Calculated properties

Mg3N2 (trimagnesium dinitride) (R-3c, rhombohedral); r2SCAN meta-GGA; static dielectric constant: 11.8
Ra2MgCaSe4 (P2/m, monoclinic), at the lattice parameters of Ba2MgCaSe4; DFT (PBEsol); static dielectric constant: 15.0
K3GeSe3 (C2/m, monoclinic), (010) biaxial strain, ε = -2.4%; r2SCAN meta-GGA; static dielectric constant: 7.9
CsIrS2 (R-3m, rhombohedral); SOGGA; static dielectric constant: 12.9
SrCaS2 (R-3m, rhombohedral); DFT (PBEsol); static dielectric constant: 11.6
MgCdZn2Te4 (R3m); r2SCAN meta-GGA; static dielectric constant: 9.9
KGeF3 (P21/m); DFT (PBEsol); static dielectric constant: 6.4
LiNCO (R-3, rhombohedral); r2SCAN meta-GGA; static dielectric constant: 7.0
K2HfF4BrCl (Cm, monoclinic); r2SCAN meta-GGA; static dielectric constant: 6.8
YAlO3 (yttrium monoaluminate) (Imma, orthorhombic), -2% [100] uniaxial strain; DFT (PBEsol); static dielectric constant: 20.3; vs experimental value: unstrained YAlO3 (orthorhombic, Pnma): static permittivity 16 (at 1 MHz)
SrCdO2 (Pnma), on the lattice of SrZnO2; r2SCAN meta-GGA; static dielectric constant: 11.6
LiIrSe2 (P-3m1, trigonal); r2SCAN meta-GGA; static dielectric constant: 16.6
LaGaOSe2 (Pbcm); r²SCAN+D3(BJ)-ATM; static dielectric constant: 20.2
Ga4CN2O (I-42m, tetragonal); r²SCAN+D4; static dielectric constant: 11.2
AlIn3GeO8 (Cm, monoclinic), at the lattice parameters of AlGa3GeO8; DFT (PBEsol); static dielectric constant: 12.3
InAl4P4As (R3m, rhombohedral); DFT (PBEsol); static dielectric constant: 11.3
Be3CdZn2S6 (P3m1); DFT (PBEsol); static dielectric constant: 8.5
MgLa2SiO6 (I4/m, tetragonal); DFT (PBEsol); static dielectric constant: 24.9
Rb2KTcO4 (I-4, tetragonal), at 7.5 GPa; r2SCAN meta-GGA; static dielectric constant: 6.5
Ga2AlB2N5 (Cm, monoclinic); DFT (PBEsol); static dielectric constant: 10.3
BaBiAsB2O7 (R3); DFT (PBEsol); static dielectric constant: 16.5
AlO (Immm); r2SCAN meta-GGA; static dielectric constant: 8.7
CaZnSi2N4 (I-4, tetragonal); DFT (PBEsol); static dielectric constant: 12.2
BaPb2F6 (Immm, orthorhombic), at 7.5 GPa; DFT (PBEsol); static dielectric constant: 14.4